DFT results

HSE predicts that Cs$_{6}$OSe$_{2}$ in #164 has a ρ of 4.562 g/cm³, an average nearest-neighbour interatomic distance of 3.033 Å, a length of lattice vector a of 8.082 Å, a lattice constant c of 6.250 Å and an average distance from the Cs site to its first coordination shell of 2.844 Å.

mBEEF gives Al$_{6}$BAs$_{7}$ in #160 (remark: doubtful: it includes the strain energy of another functional's geometry) a ΔE$_{f}$ of -0.5 eV per atom.

GFN1-xTB (tight binding) predicts that W$_{2}$SSe$_{3}$ in #44 has a calculated VBM–CBM gap of 1.4 eV.

GGA-PBEsol gives Sc$_{2}$Si$_{3}$ in #71 (in the Sc$_{2}$Ge$_{3}$ lattice) a calculated VBM–CBM gap of 0.0 eV.

WC predicts that SrAgBi in #187 has an average DOS within approximately ±0.2 eV of the Fermi level of 0.264 states/eV per atom and an avg. Fermi velocity v$_{F}$ of 3.951 10⁵ m/s.

GGA-PBEsol gives LaSeH in #187 an elastic stiffness constant C$_{13}$ of 37.69 GPa, an elastic stiffness constant C$_{33}$ of 154.7 GPa, an elastic stiffness constant C$_{44}$ of 50.85 GPa, a median of the optical transition energies of 4.934 eV, a ν (Hill average) of 0.229 and a longitudinal wave velocity of the polycrystalline aggregate of 4.843 km s⁻¹.

r2SCAN+D3(BJ) predicts that FePtSe in #164 has a reflectivity R(λ = 589 nm) of 41.63 %, a refractive index at 589 nm of 2.549, an extinction coefficient at 589 nm of 2.207, a refractive index at 193 nm of 1.752 and an extinction coefficient at 193 nm of 1.784.

GGA-PBEsol predicts that PuCo$_{2}$Si$_{2}$ in #69 has a largest Si–ligand distance in the first coordination shell of 2.472 Å.

r2SCAN+SOC predicts that Y$_{2}$LuHf$_{3}$Ir$_{6}$ in #71 has a ΔE$_{f}$ of -0.9 eV per atom.

PET-OMat-S (machine-learned potential) predicts that Pb5S2SeTe2 in C2/m (remark: without LO-TO splitting) has an ω$_{max}$(Γ) of 170 1/cm.

GGA-PBEsol predicts that Pb2BiTaO6 in P4/mmm (at 8 GPa) has a volume of 14 Å^3/atom.

HSE06+D3 predicts that CTe$_{2}$ in #60 has a calculated minimum direct energy gap of 1.601 eV.

HSE06+D3 gives CH$_{4}$ in #217 (1 GPa) (remark: doubtful: two programs disagree under rVV10) a m$_{h}$* (harmonic average over directions) of 1.623 mₑ.

PET-MAD-S 1.6 (machine-learned potential) predicts that Zr5Zn2C3 in R-3m has a Voigt–Reuss–Hill shear modulus of 70.84 GPa, a VRH-averaged elastic modulus E of 178.8 GPa, an elastic stiffness constant C$_{11}$ of 268.4 GPa, an elastic stiffness constant C$_{12}$ of 73.64 GPa, an elastic stiffness constant C$_{13}$ of 58.90 GPa and an elastic stiffness constant C$_{33}$ of 214.7 GPa.

HSE12s gives MnNi$_{5}$ in #189 (-1.5% (0001) biaxial strain) (remark: doubtful) a volume of 13 Å^3/atom.

r²SCAN gives LuTaS$_{4}$ in #13 an average distance from the S site to its first coordination shell of 2.396 Å.

LDA predicts that C$_{11}$H$_{20}$As$_{2}$O$_{3}$ in #1 has a calculated VBM–CBM gap of 2.8 eV.

HSE12 predicts that Co$_{2}$N in #58 has a calculated VBM–CBM gap of 0.0 eV.

GFN1-xTB (tight binding) gives SnSi$_{2}$ in #139 an energy difference ΔE with respect to the C2/m phase of 259.1 meV/atom.

PET-MAD-S 1.6 (machine-learned potential) predicts that CaLaAlS4 in P21/m has a lowest optical phonon frequency at Γ (imaginary shown as negative) of -69.51 1/cm.

optB86b-vdW predicts that SrMgYTaO$_{6}$ in #216 (in the BaMgYTaO$_{6}$ lattice) has a conduction-band effective mass of 0.88 mₑ.

HSE gives MnPdTe in #160 a magnetic moment per atom of 0.0 μ_B/atom.

HSE predicts that NiCo$_{2}$TiO$_{6}$ in #146 has a ΔE$_{f}$ of -1.9 eV per atom.

PBE0 gives CO$_{2}$ in #136 a calculated VBM–CBM gap of 2.6 eV.